First-principles data

According to r2SCAN, ThNBr [#129] (-0.5% biaxial strain in the (001) plane) has a volume per atom of 22.7 Å3/atom.
According to PET-OMat-S (machine-learned potential), InGaAl3Sb5 [Imm2] has a volume per atom of 31.4 Å3/atom.